LAK on r²SCAN geometries predicts that an O atom (bonded to 2 In, 1 Ga and 1 Zn; 3.73 Å from the defect) at interstitial H (charge -1; as H on metal; nearest metals Zn at 1.6 Å, Zn at 1.8 Å, In at 2.7 Å, In at 2.7 Å and Zn at 3.2 Å) in amorphous InGaZnO4 (remark: such values missed their lab check; a learned potential made the glass; usually not the lowest form at this charge; includes a lasting rearrangement of the glass) has an oxygen-17 quadrupolar coupling C_Q of 2.74 MHz.